Calculated properties

## Si5CGe4 (Imm2), (100) surface, 3.7 Å film
PBE results
IP: 5.0 eV

## PbSnS2 (C2/m), (100) surface, 8.2 Å film
HSE06 results
IP: 4.8 eV